First-principles data

Q: What does HSE06@PBE give for a 2D sheet of SnSe (biaxial in-plane strain ε = +1%)?
A: The calculated direct gap Eg,dir is 1.193 eV.

Task: estimate the HSEsol result for Sc2AlGa3N6 in #8.
Answer: calculated direct gap Eg,dir 3.084 eV

Q: What does HSE06@PBE give for MgO in Fm-3m (-1.2% biaxial strain in the (111) plane)?
A: The calculated direct gap Eg,dir is 6.408 eV.
In experiments on unstrained MgO (Fm-3m), the band gap is 7.83 eV.

Q: What does HSE06@PBE give for LuNbO4 in #115?
A: The calculated direct gap Eg,dir is 4.319 eV.

Task: estimate the DFT-r2SCAN result for B1 CsF (ε_biax = +1% in the (001) plane).
Answer: calculated direct gap Eg,dir 6.154 eV

Task: estimate the DFT-HSE06 result for Sc2Ge2Se5 in #164.
Answer: calculated direct gap Eg,dir 1.199 eV

Q: What does HSE06@PBE give for K2NiF4-type Ba2ZrS4 ((001) biaxial strain, ε∥ = +1%, ε⊥ = 0)?
A: The calculated direct gap Eg,dir is 1.819 eV.

Q: What does DFT-PBE give for CdZnS2 in P3m1 (-3% biaxial strain in the (0001) plane)?
A: The calculated direct gap Eg,dir is 1.171 eV.

Q: What does optB88-vdW give for a 2D sheet of Y2OSe2 (using the Bi2OSe2 cell parameters)?
A: The calculated direct gap Eg,dir is 0.527 eV.

Q: What does B3LYP give for YInAlN3 in P3m1 (-2% biaxial strain in the (0001) plane)?
A: The calculated direct gap Eg,dir is 3.315 eV.

Task: estimate the PBE+D4 result for LiCu7O4 in #12.
Answer: calculated direct gap Eg,dir 0.890 eV

Q: What does HSE06@PBE give for GeSnO4 in #109?
A: The calculated direct gap Eg,dir is 2.497 eV.